Computed values

HSE06 on r²SCAN geometries run on amorphous InGaZnO4 quenched at 270 K/ps, In atom (bonded to 6 O at 2.07 to 2.31 Å), defect-free, quenched sample 5 (remark: such values missed their lab check, which had only other elements; a learned potential made the glass; the sign means little, as η is near 1) finished: ¹¹⁵In NQCC (C_Q) = -169 MHz
HSE06 on r²SCAN geometries run on amorphous In-Ga-Zn-O (In:Ga:Zn = 3:1:2), In atom (with a share of the trapped electrons; neighbours O at 2.15, 2.27, 2.36 and 2.39 Å; nearest metal Zn at 2.91 Å; 2.65 Å from the defect) at interstitial H (charge -1; as a hydroxyl; nearest metals Zn at 2.3 Å, Zn at 2.5 Å, In at 2.6 Å, In at 2.6 Å and In at 2.9 Å) (remark: such values missed their lab check, which had only other elements; a learned potential made the glass; it may ionize in a larger cell; metals trap two of the electrons, and in HSE06 such forms are almost never as stable as charge +1) finished: ¹¹⁵In NQCC (C_Q) = -223 MHz, EFG asymmetry parameter η = 0.41